CSi (P6_3mc), Sc dopant on the Si sublattice at the C core of the 90° Shockley partial on the basal plane, 4H polytype, Burgers vector 1/3⟨1-100⟩, line along ⟨11-20⟩, glide plane (0001), core structure: glide set, with the double-period reconstruction, one defect per 12.3 Å of line by HSE06 on r2SCAN geometries (remark: the same calculation in r2SCAN missed its lab check in Si) → segregation energy to the dislocation with EF at VBM + 0.49 eV, sign chosen so that positive means attraction 1.88 eV, segregation energy to the dislocation with EF at VBM + 2.91 eV, sign chosen so that positive means attraction 1.21 eV
AsGa (F-43m), Fe_Ga at the As core of the vacancy-type Frank partial, Burgers vector 1/3⟨111⟩, line along ⟨110⟩, fault plane (111), lowest core structure found, one defect per 16.0 Å of line by r²SCAN (remark: this method missed its lab check in Si; includes the potential of a charged line, which depends on the cell) → segregation energy to the dislocation with EF at VBM + 0.09 eV, sign chosen so that positive means attraction 0.76 eV, segregation energy to the dislocation with EF at VBM + 0.85 eV, sign chosen so that positive means attraction 0.54 eV
InP (F-43m), Ni on In's site at the P core of the 90° Shockley partial, Burgers vector 1/6⟨112⟩, line along ⟨110⟩, glide plane (111), core structure: glide set, with the double-period reconstruction, one defect per 16.7 Å of line by r²SCAN (remark: this method missed its lab check in Si; includes the potential of a charged line, which depends on the cell) → binding energy to the dislocation in charge state -1 (positive = attractive) 0.73 eV
Zr (P6_3/mmc), Cr_Zr at the prismatic ⟨a⟩ edge dislocation, Burgers vector 1/3⟨11-20⟩, line along [0001], glide plane (1-100), one defect per 10.2 Å of line by r2SCAN on PBEsol geometries (remark: this method missed its lab check in other metals; relaxed with another moment than this method's) → segregation energy to the dislocation, sign chosen so that positive means attraction 0.20 eV
Si (Fd-3m), S substituting for Si at an undissociated 60° dislocation, Burgers vector 1/2⟨110⟩, line along ⟨110⟩, glide plane (111), core structure: glide set, with a 5/7 ring and its core atoms paired along the line, one defect per 15.4 Å of line by r²SCAN (remark: this method missed its lab check) → segregation energy to the dislocation with EF at VBM + 0.21 eV, sign chosen so that positive means attraction 1.56 eV, segregation energy to the dislocation with EF at VBM + 0.34 eV, sign chosen so that positive means attraction 1.71 eV
AlSb (F-43m), Au_Al substitutional defect at a 30° Shockley partial with Sb core, Burgers vector 1/6⟨112⟩, line along ⟨110⟩, glide plane (111), core structure: glide set, with its core atoms paired along the line, one defect per 17.5 Å of line by r²SCAN (remark: this method missed its lab check in Si; includes the potential of a charged line, which depends on the cell) → binding energy to the dislocation (positive = attractive) for a mid-gap Fermi level, charge state -1 at the core and -2 in the bulk 0.79 eV, binding energy to the dislocation in charge state -1 (positive = attractive) 0.90 eV, binding energy to the dislocation in charge state -2 (positive = attractive) 0.70 eV
GaN (P6_3mc), interstitial Be at the threading mixed (a+c) dislocation, Burgers vector 1/3⟨11-23⟩, line along [0001], glide plane (1-100), lowest core structure found, one defect per 10.4 Å of line by r²SCAN (remark: this method missed its lab check in Si; may not be converged with the cell's size) → binding energy to the dislocation in charge state +2 (positive = attractive) 3.57 eV
Ge (Fd-3m), B interstitial at the 90° Shockley partial dislocation, Burgers vector 1/6⟨112⟩, line along ⟨110⟩, glide plane (111), core structure: glide set, with the double-period reconstruction, one defect per 16.1 Å of line by r²SCAN (remark: this method missed its lab check in Si; the core shifts or is rebuilt, so it depends on the defects' spacing) → binding energy to the dislocation (positive = attractive) for a mid-gap Fermi level, charge state -1 at the core and +1 in the bulk 2.44 eV, binding energy to the dislocation in charge state 0 (positive = attractive) 2.46 eV, binding energy to the dislocation in charge state -1 (positive = attractive) 2.73 eV
Ag (Fm-3m), Ag-site Hf impurity at the edge dislocation (b = 1/2⟨110⟩), Burgers vector 1/2⟨110⟩, line along ⟨112⟩, glide plane (111), one defect per 9.9 Å of line by GGA-PBEsol (remark: the same calculation in r2SCAN missed its lab check) → segregation energy to the dislocation, sign chosen so that positive means attraction 0.06 eV
ZnO (P63mc), Sn on Zn's site at the threading edge (a-type) dislocation, Burgers vector 1/3⟨11-20⟩, line along [0001], glide plane (1-100), core structure: 8 ring, one defect per 10.4 Å of line by dielectric-dependent r2SCAN hybrid on r2SCAN geometries (remark: the same calculation in r2SCAN missed its lab check in Si) → binding energy to the dislocation in charge state +2 (positive = attractive) 1.17 eV
SZn (F-43m), Zn-site Cu in the core of the 30° Zn-core Shockley partial, Burgers vector 1/6⟨112⟩, line along ⟨110⟩, glide plane (111), core structure: glide set, unreconstructed, one defect per 15.2 Å of line by HSE06 on r2SCAN geometries (remark: the same calculation in r2SCAN missed its lab check in Si; includes the potential of a charged line, which depends on the cell) → segregation energy to the dislocation with EF at VBM + 1.05 eV, sign chosen so that positive means attraction 1.13 eV, segregation energy to the dislocation with EF at VBM + 2.42 eV, sign chosen so that positive means attraction 1.13 eV
AlN (P6_3mc), substitutional Ti on the Al site at a pure-screw threading dislocation (b = c), Burgers vector [0001], line along [0001], lowest core structure found, one defect per 10.0 Å of line by HSE06 on r2SCAN geometries (remark: the same calculation in r2SCAN missed its lab check in Si) → binding energy to the dislocation (positive = attractive) for a mid-gap Fermi level, charge state 0 at the core and +1 in the bulk 1.27 eV, binding energy to the dislocation in charge state +1 (positive = attractive) 1.19 eV, binding energy to the dislocation in charge state 0 (positive = attractive) 2.01 eV, binding energy to the dislocation in charge state -1 (positive = attractive) 3.45 eV
Ta (Im-3m), 1/2⟨111⟩ edge dislocation with an H interstitial, Burgers vector 1/2⟨111⟩, line along ⟨112⟩, glide plane (110), one defect per 8.0 Å of line by r2SCAN on PBEsol geometries (remark: this method missed its lab check) → segregation energy to the dislocation, sign chosen so that positive means attraction 0.18 eV